At the r2SCAN level, orthorhombic Ga$_3$ZnNb$_{12}$ (Pmmm) shows a mean Bader basin volume (Nb) of 17.1 Å³, a mean Bader basin volume (Zn) of 16.0 Å³ and a mean Bader basin volume (Ga) of 17.6 Å³. According to r2SCAN, orthorhombic Sn$_2$Rh (Cmce) has a bulk modulus of 116 GPa. At the r2SCAN level, monoclinic Zn$_3$K$_2$F$_8$ (C2/m) shows a distance to the next valence band of 0.24 eV. At the r2SCAN shifted to the HSE06 gap level, orthorhombic K$_2$Na$_2$Sb$_2$F$_{10}$·3H$_2$O (Cmcm) shows a refractive index at long wavelengths of 1.52, an electronic permittivity of 2.31, a refractive index at 589 nm of 1.54, a birefringence at long wavelengths of 0.036, a birefringence at 589 nm of 0.037 and a Abbe number of 45. At the r2SCAN level, SrCaAgZn (Amm2) shows a states at the Fermi level of 0.62 per eV per atom. According to r2SCAN, rhombohedral PdIr$_2$RhLa$_6$ (R3) has a volume of 30.3 Å³ per atom. According to r2SCAN, monoclinic SnSrSi (C2/m) has an absorption of a small sphere in water (400 to 700 nm) of 11 μm²/μm³ and an absorption of a small sphere in water (700 to 1350 nm) of 3.3 μm²/μm³. At the r2SCAN level, orthorhombic CoPt$_2$Ge (Fmmm) shows an electrons per atom (filled shells, Pt 5d) of 9.0, a band centre from the Fermi level (filled shells, Pt 5d) of -4.03 eV, an electrons per atom (filled shells, Co 3d) of 7.8, a band centre from the Fermi level (filled shells, Co 3d) of -2.44 eV, an electrons per atom (filled shells, Ge 4s) of 1.5 and a band centre from the Fermi level (filled shells, Ge 4s) of -9.95 eV.